Simulation summary

1. OI-TiO2 in Pbca, (210) surface: DFT-r2SCAN γ_surf 1.15 J m⁻²; vs experiment: TiO2 (brookite, Pbca): mean surface energy = 1 J/m² (calorimetry)
2. Cu2Ni3Y in #191, (11-22) face, spin polarization neglected: DFT-r2SCAN γ_surf 2.02 J m⁻²